Simulation summary

Sn₃SiGe₄ (space group P3m1), +1% strain applied along the [0001] axis by PBE → density of states within about 0.2 eV of the Fermi level 0.189 states/eV per atom, energy relative to the unstrained cell 0.657 meV/atom, uniaxial stress, positive in tension 0.898 GPa